Computed values

Task: estimate the DFT (PBE) result for YScTaNbO8 (C2).
Answer: formation energy -3.16 eV per atom